one O2 molecule on free-standing monolayer 1H-MoS2 with a hole of one ring (three Mo and three S columns) | HSE06-D3(BJ) on r²SCAN+rVV10 geometries (remark: r2SCAN+rVV10 missed its lab check on the few such cases measured; the empty sheet may be in a higher spin state; one such state, which may not be the lowest) | energy relative to the free gas (dissociated and chemisorbed): -6.92 eV